Calculated properties

| Crystal | Symmetry | System | Theory | Remark | Result |
|---|---|---|---|---|---|
| a-SiO<sub>2</sub> surface at a coverage of 4.1 OH/nm² | - | band of the C-C stretch of CH3 bonded to C (mixed with the N-C stretch of CH2 bonded to C and N; the lower in wavenumber of 2 such; one mode per cell) at the reacting site before the step (O)2Hf(NEtMe)2* + H2O → (O)2Hf(NEtMe)(OH)* + HNEtMe (earlier: Hf(NEtMe)4 binds at O-H and loses NEtMe as HNEtMe, then the grafted group loses NEtMe as HNEtMe to another O-H), 1.5 nm² cell | rev-vdW-DF2 | one small patch, and a learned potential made the glass | mean bond distance of the stretching bonds 1.530 Å |
| beta-Ga2O3 | C2/m | Be on Ga's site next to In on Ga's site, charge -1, on the Ga site with 4 O at 1.84 to 1.87 Å and the Ga site with 6 O at 1.94 to 2.07 Å | r2SCAN meta-GGA | - | Bader atomic charge at a single Ga site (distance to defect centre: 4.2 Å) 2.00 e |
| m-HfO<sub>2</sub> | - | complex of S incorporated on the O sublattice and an O vacancy, on the O site with 3 Hf neighbours at a mean 2.08 Å and the O site with 3 Hf neighbours at a mean 2.08 Å, net spin 1 μB at charge +3 and 0 μB at charge +2, in a metastable form at charge +3 | HISS + one-dimensional multiphonon theory with HSE06 coupling | it has rearranged away from the named sites; one charge is never the lowest (negative U); the host also self-traps holes; other routes probably dominate; the repulsion is overstated; depends on where the coupling is taken; such values missed their lab check badly, and real capture can be far faster | hole trapping cross-section at 300 K, direct multiphonon mechanism, trap charge +2 before capture 1.5e-21 cm² |
| fully H-covered Si(111) surface (one terminal H per first-layer Si) | - | band of the N-C stretch of CH3 bonded to N (mixed with the C-C stretch of CH3 bonded to C; 3 modes per cell) at the reacting site after the step Si-H* + Hf(NEtMe)4 → Si-Hf(NEtMe)3* + HNEtMe, 1.2 nm² cell | r2SCAN+rVV10 | the product may have lower forms | weight of the assigned motion in the band 44 % |
| CH<sub>3</sub>OH* → CH<sub>2</sub>OH* + H* on acac-precovered Rh(211) (1.7 acac/nm²) | - | 1.78 nm² cell, acac: acetylacetonate | harmonic transition-state theory on rev-vdW-DF2 | this method missed its lab check on clean surfaces' barriers; the barrier may be too high, as the path starts above the reactants' lowest state | log10 of the forward rate constant in s⁻¹ at 200 °C 6.5; log10 of the forward rate constant in s⁻¹ at 300 °C 7.7; log10 of the forward rate constant in s⁻¹ at 400 °C 8.5; 300 °C reverse rate constant per site at unit coverages, log10(k/s⁻¹) 5.9 |